Calculations on Pb3HfTi2O9 (No. 65) with BLYP yield a computed electronic band gap of 2.20 eV.

With PBEsol, we obtain for an ultrathin sheet of PbCrTe3 a near-Fermi-level density of states (DOS, window half-width ≈ 0.2 eV) of 0.461 states/eV per atom, a spin polarization near EF of -0.59 % and a largest local spin magnetic moment μ_spin of 2.883 μ_B.

In the lab, YB6 (Pm-3m) shows a = 4.102 Å (polycrystal) and a density of 3.72 g/cm³ (cubic). Calculations on yttrium hexaboride (No. 221) with r²SCAN yield an a-axis length of 4.090 Å, a density ρ of 3.732 g/cm3 and a mean NN distance of 1.823 Å.

With r²SCAN, we obtain for MgZnZr2O6 (No. 8) a formation energy from the elements of -3.09 eV atom⁻¹.